Computed values

Q: What does DFT-r2SCAN give for yttrium replacing calcium in Al4Pd3Ca2Ge (No. 115) (substituted fraction x = 1/8)?
A: The substitution energy E_sub is -0.56 eV.

Task: estimate the mBEEF result for Fe substituting for Mn in Mn3Co (P63/mmc) (1 in 18) (remark: doubtful: it includes the strain energy of another functional's geometry).
Answer: substitution energy E_sub -0.10 eV

Q: What does BLYP give for tin replacing indium in TlSe-type In0.5Ga0.5Te (substituted fraction x = 1/8) (remark: doubtful: it includes the strain energy of another functional's geometry)?
A: The substitution energy E_sub is 0.99 eV.

Q: What does SOGGA give for Nb substituting for Ta in GdTaO4 (P2/c) (1 in 4) (remark: doubtful: it includes the strain energy of another functional's geometry)?
A: The substitution energy E_sub is 0.42 eV.

Task: estimate the DFT-PBEsol result for Si substituting for Zn in Cu2ZnSnS4 (I-4) (1 in 4) (remark: doubtful).
Answer: substitution energy E_sub 1.88 eV

Task: estimate the PET-OMat-S (machine-learned potential) result for titanium replacing indium (next to 4 P) in AlIn4P3Sb2 (No. 119) (substituted fraction x = 1/12).
Answer: substitution energy E_sub -0.22 eV

Q: What does DFT-PBEsol give for silver replacing zinc in InZnLa (No. 186) (substituted fraction x = 1/8)?
A: The substitution energy E_sub is 0.31 eV.

Q: What does vdW-DF2 give for palladium replacing silver in Al4Ag (No. 139) (substituted fraction x = 1/5)?
A: The substitution energy E_sub is -1.40 eV.

Task: estimate the DFT-r2SCAN result for Cr substituting for V (next to 1 Rh and 13 V) in V7Rh (I4/mmm) (1 in 28).
Answer: substitution energy E_sub 0.23 eV

Task: estimate the DFT (LDA) result for Ru substituting for Ir in TiIrAl5 (P4/mmm) (1 in 4) (remark: doubtful: it includes the strain energy of another functional's geometry).
Answer: substitution energy E_sub 0.75 eV

Q: What does DFT-PBEsol give for lithium replacing palladium (site 1 of 3) in Ag4Pd5Pt (No. 123) (substituted fraction x = 1/20)?
A: The substitution energy E_sub is -0.92 eV.

Task: estimate the r²SCAN+SOC result for ruthenium replacing iridium in InIr4Se8 (No. 119) (substituted fraction x = 1/8) (remark: doubtful: it includes the strain energy of another functional's geometry).
Answer: substitution energy E_sub 0.32 eV

Task: estimate the DFT (LDA) result for Bi substituting for Se in 1T-VSe2 (P-3m1) (1 in 18) (remark: doubtful: it includes the strain energy of another functional's geometry).
Answer: substitution energy E_sub 1.48 eV

Task: estimate the BEEF-vdW result for cadmium replacing zinc (site 1 of 3) in ordered Hg0.4Zn0.6Se (No. 8) (substituted fraction x = 1/9).
Answer: substitution energy E_sub 0.12 eV

Q: What does DFT-HSE06 give for hafnium replacing titanium (site 1 of 3) in Rh3Ti5 (No. 123) (substituted fraction x = 1/20)?
A: The substitution energy E_sub is 0.16 eV.

Task: estimate the DFT (LDA) result for aluminum replacing gallium in GaFeHf4 (No. 124) (substituted fraction x = 1/4) (remark: doubtful: it includes the strain energy of another functional's geometry).
Answer: substitution energy E_sub 0.52 eV

Q: What does PET-OMAD-S (machine-learned potential) give for lead replacing arsenic in Pt6Ba2GeAs (No. 166) (substituted fraction x = 1/4)?
A: The substitution energy E_sub is 2.39 eV.

Q: What does vdW-DF2 give for lithium replacing silicon in Fe2MnSi (No. 225) (substituted fraction x = 1/8) (remark: doubtful: it includes the strain energy of another functional's geometry)?
A: The substitution energy E_sub is 1.11 eV.

Q: What does r²SCAN+D3(BJ)-ATM give for fluorine replacing oxygen (4-fold site) in MoCaBa2O6 (No. 12) (substituted fraction x = 1/18)?
A: The substitution energy E_sub is -0.90 eV.

Task: estimate the DFT (LDA) result for copper replacing nickel in Al4NiPtRu2 (No. 123) (substituted fraction x = 1/4) (remark: doubtful: it includes the strain energy of another functional's geometry).
Answer: substitution energy E_sub 0.75 eV

Q: What does DFT-HSE06 give for lead replacing sodium (next to 3 F and 3 O) in Na2BSO4F3 (No. 2) (substituted fraction x = 1/8)?
A: The substitution energy E_sub is 4.50 eV.

Task: estimate the DFT-HSE06 result for hafnium replacing antimony in SnSb2Te4 (No. 166) (substituted fraction x = 1/8) (remark: doubtful: it includes the strain energy of another functional's geometry).
Answer: substitution energy E_sub -1.57 eV

Q: What does DFT-r2SCAN give for Mn substituting for Cu in Sr3Au4Cu2 (C2/m) (1 in 6)?
A: The substitution energy E_sub is 0.46 eV.

Task: estimate the DFT-r2SCAN result for Al substituting for Mg in Mg3Pd2Ag3 (P-62m) (1 in 9).
Answer: substitution energy E_sub -0.31 eV

Q: What does DFT-r2SCAN give for lutetium replacing scandium in a sheet of ScI3 (substituted fraction x = 1/8)?
A: The substitution energy E_sub is -0.42 eV.

Task: estimate the r²SCAN+D3(BJ) result for Cs substituting for K (next to 4 F and 2 H) in K2HF (P4/mmm) (1 in 16).
Answer: substitution energy E_sub 0.32 eV

Task: estimate the DFT-r2SCAN result for aluminum replacing silicon (next to 6 Fe, 1 Ir and 6 Si) in IrFe3Si4 (No. 146) (substituted fraction x = 1/16) (remark: doubtful: the cells may differ in a second way, such as a distortion that only some of them made, so their differences needn't come from the stated change).
Answer: substitution energy E_sub -0.16 eV

Task: estimate the MACE-MPA-0 (machine-learned potential) result for Ge substituting for Ga (14-fold site) in YRuGa3 (Pm-3m) (1 in 18).
Answer: substitution energy E_sub -0.03 eV

Q: What does DFT-PBEsol give for P substituting for O (next to 4 Ca and 2 Sr) in SrCa4O5 (C2/m) (1 in 15)?
A: The substitution energy E_sub is 7.14 eV.

Task: estimate the DFT-HSE06 result for rubidium replacing barium in BiAg2BaAs (No. 129) (substituted fraction x = 1/8) (remark: doubtful).
Answer: substitution energy E_sub 1.93 eV

Task: estimate the DFT (LDA) result for fluorine replacing oxygen (site 14 of 15) in Magnéli phase Ti8O15 (substituted fraction x = 1/30) (remark: doubtful: it includes the strain energy of another functional's geometry).
Answer: substitution energy E_sub 0.22 eV

Task: estimate the MACE-MPA-0 (machine-learned potential) result for zinc replacing aluminum (site 2 of 3) in Al5InN4As2 (No. 146) (substituted fraction x = 1/10).
Answer: substitution energy E_sub 1.62 eV